Computed values

| formula | symmetry | functional | result |
|---|---|---|---|
| SrAg2Si2 (strontium silver silicide) | I4/mmm | DFT-r2SCAN | bulk modulus K 78 GPa |
| ScMnFe | Imma | DFT-r2SCAN | magnetic moment 0.00 μB/atom |
| Na3Sc3ZrS8 | R-3m | DFT-r2SCAN | Sc 3d orbital occupancy per atom 1.6; Zr 4d orbital occupancy per atom 2.5; S 3p orbital occupancy per atom 4.9; occupied S 3p band center relative to the valence band maximum -2.02 eV |
| CsIrPbH6 | P3m1 | DFT-r2SCAN | E(VB) − E(VB−1) 0.72 eV |